First-principles data

At the r2SCAN+rVV10 level, KSe₄Sm [P4/nbm] shows a Se–Se nearest-neighbor distance of 2.40 Å, a closest Sm–Se contact distance of 3.02 Å and a closest K–Se contact distance of 3.39 Å.